Calculated properties

| crystal | symmetry | case | theory | remark | result |
|---|---|---|---|---|---|
| β-gallia | - | Zn_Ga–Al_Ga center, charge +1, spin 1, on the Ga site with 4 O at a mean 1.84 Å and the Ga site with 6 O at a mean 2.00 Å, about C1 symmetry | DD-PBE0 on HSE06 geometries | - | total net spin on aluminum atoms -0.01 electrons; total net spin on gallium atoms -0.04 electrons; total net spin on oxygen atoms 2.04 electrons; total net spin on zinc atoms 0.00 electrons |
| α-Al2O3 | R-3c | C on O's site next to C on O's site, charge 0, spin 1, about C1 symmetry | PBEsol on HSE06 geometries | - | total net spin on aluminum atoms 0.46 electrons; total net spin on carbon atoms 1.24 electrons; total net spin on oxygen atoms 0.30 electrons |
| aluminium nitride (AlN) | - | Zn_Al, net charge +1, S = 1 spin state, roughly Cs-symmetric | DD-PBE0 on HSE06 geometries | - | total net spin on aluminum atoms 0.00 electrons; total net spin on nitrogen atoms 1.90 electrons; total net spin on zinc atoms 0.10 electrons |
| 3C-SiC | F-43m | Al on Si's site next to B on C's site, 3C polytype, charge -1, spin 1/2, about C3v symmetry | hybrid DFT (HSE06) | - | total net spin on aluminum atoms 0.15 electrons; total net spin on boron atoms 0.48 electrons; total net spin on carbon atoms 0.29 electrons; total net spin on silicon atoms 0.08 electrons |
| diamond (carbon) | - | V_C–Al_C center, -2 charge state, S = 1/2, approximate C2h symmetry | PBEsol on HSE06 geometries | not a gapped ground state in this method | total net spin on aluminum atoms 0.04 electrons; total net spin on carbon atoms 0.96 electrons |
| hafnon (hafnium orthosilicate) | - | N_O–Al_Si center, +3 charge state, S = 1/2, symmetry close to C1 | hybrid DFT (HSE06) | - | total net spin on aluminum atoms 0.00 electrons; total net spin on hafnium atoms 0.03 electrons; total net spin on nitrogen atoms 0.71 electrons; total net spin on oxygen atoms 0.27 electrons; total net spin on silicon atoms 0.00 electrons |
| monoclinic ZrO2 | P21/c | Al on Zr's site next to a vacancy of O, charge 0, spin 1/2, on the O site with 3 Zr at a mean 2.09 Å, about C1 symmetry | hybrid DFT (HSE06) | - | total net spin on aluminum atoms 0.05 electrons; total net spin on oxygen atoms 0.31 electrons; total net spin on zirconium atoms 0.64 electrons |
| bixbyite indium sesquioxide | - | Zn_In–Al_In center, net charge 0, electron spin 1/2, host In sites with 6 bonds to O averaging 2.18 Å and 6 averaging 2.19 Å, symmetry close to C1 | r2SCAN on HSE06 geometries | a lower, rearranged state exists | total net spin on aluminum atoms -0.01 electrons; total net spin on indium atoms -0.02 electrons; total net spin on oxygen atoms 1.02 electrons; total net spin on zinc atoms 0.01 electrons |